First-principles data

4H-SiC, substitutional Y on the C site, polytype 4H, site C(k), defect charge +3, Y relaxed off-site (akin to interstitial + adjacent vacancy), scattering by free carriers excluded, direction-averaged | HSE06 (partly with r²SCAN force constants) + T-matrix and Boltzmann transport (remark: the same calculation in r2SCAN missed its lab check on dopants that give free carriers; the defect's scattering is probably a little low; from a small supercell, whose images affect the defect strongly) | κ_lat(300 K) at a defect concentration of 1×10¹⁷ cm⁻³ 465 W m⁻¹ K⁻¹ | κ_L at 300 K with 1 × 10¹⁸ defects/cm³ 425 W m⁻¹ K⁻¹ | k_L (300 K, defect conc. 1e19 cm⁻³) 291 W m⁻¹ K⁻¹ | κ_L at 300 K with 1 × 10²⁰ defects/cm³ 131 W m⁻¹ K⁻¹